First-principles data

trigonal BeHg2S2Se in P3m1 | GGA-PBE | crystal density: 6.497 g/cm^3 | mean NN distance: 2.360 Å | cell parameter a: 4.001 Å | unit-cell parameter c: 10.20 Å | mean Hg-site bond distance (CN = 4): 2.604 Å
rhombohedral Hg5Se2Te3 in R3m | GGA-PBE | crystal density: 7.436 g/cm^3 | mean NN distance: 2.791 Å | cell parameter a: 4.603 Å | unit-cell parameter c: 56.35 Å | mean Hg-site bond distance (CN = 4): 2.820 Å
fcc La in Fm-3m | r²SCAN | crystal density: 6.227 g/cm^3 | mean NN distance: 3.742 Å | cell parameter a: 5.292 Å | shortest La nearest-neighbor distance: 3.742 Å [measured: density 6.166 g/cm³ (fcc), a = 5.29 Å (fcc, 298 K)]
trigonal Ge2SbGaS5 in P3m1 | rev-vdW-DF2 | crystal density: 4.423 g/cm^3 | mean NN distance: 2.607 Å | cell parameter a: 3.767 Å | unit-cell parameter c: 15.19 Å | average distance from the S site to its first coordination shell: 2.675 Å
CsCl-type LiAu in Pm-3m, +3% biaxial strain in the (111) plane | r²SCAN | crystal density: 11.06 g/cm^3 | mean NN distance: 2.636 Å | shortest center-to-vertex distance in the Li coordination polyhedron: 2.636 Å
hexagonal VFeB in P-62m | GGA-PBEsol | crystal density: 7.064 g/cm^3 | mean NN distance: 2.147 Å | cell parameter a: 5.698 Å | unit-cell parameter c: 2.950 Å | mean V-site bond distance (CN = 11): 2.398 Å
LaFe3Si2 in P6/mmm | GGA-PBE (remark: not the ground state) | crystal density: 6.716 g/cm^3 | mean NN distance: 2.501 Å | cell parameter a: 5.328 Å
cubic BaZrO3 in Pm-3m, -1% biaxial strain in the (110) plane | GGA-PBEsol | crystal density: 6.323 g/cm^3 | mean NN distance: 2.253 Å | shortest center-to-vertex distance in the Zr coordination polyhedron: 2.074 Å | longest Zr bond length in the first coordination shell: 2.092 Å | relative change in the (110) interplanar spacing: 0.694 % [measured: unstrained BaZrO3 (cubic perovskite, Pm-3m): density 6.23 g/cm³ (theoretical density)]
tetragonal CoRh2NiAl4 in I4mm | GGA-PBEsol | crystal density: 7.202 g/cm^3 | mean NN distance: 2.516 Å | cell parameter a: 4.052 Å | unit-cell parameter c: 12.12 Å | mean Rh-site bond distance (CN = 12): 2.641 Å
monoclinic SnGeSe2 in P21/m, Pm order with 0% unlike pairs | rev-vdW-DF2 | crystal density: 5.712 g/cm^3 | mean NN distance: 2.653 Å
zinc-blende GaSb in F-43m | GGA-PBE | crystal density: 5.291 g/cm^3 | mean NN distance: 2.692 Å | cell parameter a: 6.218 Å | mean Ga-site bond distance (CN = 4): 2.692 Å [measured: density 5.614 g/cm³ (zincblende), a = 6.095 Å (sphalerite, 298 K)]
Pb3C2Ge in P3m1 | GGA-PBEsol | crystal density: 9.085 g/cm^3 | mean NN distance: 2.421 Å | cell parameter a: 3.689 Å | unit-cell parameter c: 22.28 Å | average distance from the Pb site to its first coordination shell: 2.428 Å